DFT results

HISS run on O vacancy with 2 added H atoms near the amorphous Al₂O₃/amorphous In₃GaZn₂O₈ interface, 2.6 Å into the amorphous In3GaZn2O8 from interface 1 (remark: one site in one model; the glass itself may hold the carrier; the passivant doesn't stay bonded at the defect; the defect moves or rebonds away from this site; includes a wider rearrangement of the stack; an unsure charge correction; the same calculation in HSE06 missed its lab check) finished: E(+4/+2) − E_V, with E_V of amorphous In₃GaZn₂O₈ = 2.71 eV
TASK run on O interstitial near the amorphous HfO₂/amorphous In₃GaZn₂O₈ interface, 5.9 Å into the amorphous HfO2 from interface 1, bonded to 2 Hf + 1 O at charge +2, bonded to 3 Hf at charge -2 (remark: one site in one model; one charge is only metastable; the same calculation in HSE06 missed its lab check) finished: E(+1/0) − E_V, with E_V of amorphous In₃GaZn₂O₈ = -2.55 eV